Simulation summary

DFT-PBE gives AlSbO4 (P21) (at 1.5 GPa) a computed energy gap of 2.72 eV. PBE+D3(BJ) predicts that HfS₂Se₂Sn (P3m1, No. 156) (-4.5% (0001) biaxial strain, out-of-plane dimension fixed) (remark: doubtful: the gap is so narrow that the bands may be crossed or inverted) has a computed energy gap of 0.06 eV. DFT-PBE gives Fe₅Ni₄Pt (P4/mmm, No. 123) a net magnetic moment μ of 1.64 μ_B/atom. CHGNet 0.3.0 (machine-learned potential) predicts that Ge₃S₂Se₃Sn₃Te (Amm2, No. 38) (at a pressure of 1 GPa) (remark: doubtful: it relaxed to a cell whose proportions differ from the given one's by over 8%) has a mean atomic volume of 25.6 Å³ per atom. DFT-r2SCAN predicts that K₆MnO₄ (P6₃mc, No. 186) (ferromagnetic) has a formation energy of -1.38 eV atom⁻¹. DFT-PBEsol predicts that ordered Sn₀.₅Ge₀.₂₅Si₀.₂₅O₂ (Pm, No. 6) (-3% biaxial strain parallel to (001)) has a hole conductivity effective mass (directional harmonic mean) of 2.190 m_e, an elastic strain energy of 18.12 meV/atom and an average of the two in-plane principal stresses (tension taken as positive) of -9.292 GPa. PET-OMat-S (machine-learned potential) predicts that Co2NiCu (I4/mmm) has a C44 of 113.1 GPa and a νH of 0.326. SevenNet-0 (machine-learned potential) gives CuMgO₂ (P3m1, No. 156) a frequency of the lowest Γ-point optical mode (negative values denote imaginary frequencies) of 50.15 cm⁻¹. DFT-PBEsol gives Au₆Cs₄S₅ (P31m, No. 157) (+1.5% strain applied along the [0001] axis) a frequency of the lowest Γ-point optical mode (negative values denote imaginary frequencies) of 20.66 cm⁻¹, an average high-frequency dielectric constant of 4.575, a zero-frequency electronic refractive index (directional average) of 2.139 and a double refraction (ne − no) of -0.283. DFT-PBEsol gives AlGa₅N₅P (P3m1, No. 156) (at a pressure of 4 GPa) a lattice parameter along the a axis of 3.232 angstrom, a c of 16.10 angstrom, a density of 5.432 g/cc, a ⟨dNN⟩ of 1.956 angstrom, a shortest P–neighbor distance in the first coordination shell of 2.199 angstrom and a longest P bond length in the first coordination shell of 2.333 angstrom. WC gives CdPbTi₂ (Pmmm, No. 47) (+1.5% biaxial strain parallel to (001)) (remark: without LO-TO splitting) a maximum zone-center phonon frequency (no LO-TO splitting) of 219 cm⁻¹. DFT-PBEsol predicts that CsCNS (Pnma) (+1% biaxial strain in the (001) plane) has an average electron effective mass of 0.88 m_e.